Calculated properties

r2SCAN+rVV10 run on single Mn adatom at an A step (with a square microfacet) of Re(0001) (remark: functionals disagree on its spin) finished: nearest-neighbor Re distance at the step foot = 2.67 angstrom, net Bader charge at the bottom of the step = 0.53 e, magnitude of the Hirshfeld-partitioned spin moment at the step foot = 4.17 μ_B